{"formula": "MnIr2Al3", "sg": "P4/mmm", "case": "-3.6% equibiaxial strain in (110), other strain components zero", "xc": "vdW-DF-cx", "net moment [μB per atom]": 0.24}
{"formula": "VPt7", "sg": "Fm-3m", "case": "under 2 GPa pressure", "xc": "optPBE-vdW", "remark": "doubtful", "net moment [μB per atom]": 0.18}
{"formula": "Cr3Hf2Ta3C8", "sg": "P2/m", "xc": "DFT-r2SCAN", "net moment [μB per atom]": 0.45}
{"formula": "Fe3Co3Ni", "sg": "I4mm", "case": "(110) plane strained biaxially by +2.4%", "xc": "DFT-PBEsol", "net moment [μB per atom]": 1.82}
{"formula": "MnPd6In", "sg": "Cmcm", "xc": "DFT-PBEsol", "net moment [μB per atom]": 0.58}
{"formula": "LuMn2Sn2", "sg": "I4/mmm", "xc": "DFT-r2SCAN", "remark": "not the ground state", "net moment [μB per atom]": 1.55}
{"formula": "BaLaFeRuO6", "sg": "P-421m", "xc": "mBEEF", "net moment [μB per atom]": 0.66}
{"formula": "Mg5Mn2Se3Te4", "sg": "R3m", "xc": "DFT-HSE06", "net moment [μB per atom]": 0.71}
{"formula": "rutile VO2", "sg": "P42/mnm", "case": "+2.4% shear strain between [110] and [001]", "xc": "MS-PBEl", "net moment [μB per atom]": 0.33}
{"formula": "Fe2Co2In", "sg": "R-3m", "xc": "DFT (LDA)", "net moment [μB per atom]": 1.52}
{"formula": "Ti2RuNi2Pt5", "sg": "P4/mmm", "xc": "vdW-DF2", "net moment [μB per atom]": 0.06}
{"formula": "Ag4Ni4Bi", "sg": "I4/mmm", "xc": "DFT-HSE06", "net moment [μB per atom]": 0.45}
{"formula": "Cs2FeF6", "sg": "P-3m1", "case": "ferromagnetic (10-11) planes stacked antiferromagnetically", "xc": "DFT-HSE06", "net moment [μB per atom]": 0.00}
{"formula": "Fe2CuPdTe8", "sg": "C2/m", "xc": "DFT-HSE06", "remark": "doubtful: the run may have ended in a false, metastable or unconverged electronic or spin state", "net moment [μB per atom]": 0.02}
{"formula": "Mn2Fe3Zn3", "sg": "Pmmm", "xc": "DFT-r2SCAN", "net moment [μB per atom]": 1.79}
{"formula": "neptunium diselenide (NpSe2)", "sg": "P4/nmm", "xc": "DFT-PBEsol", "net moment [μB per atom]": 1.27}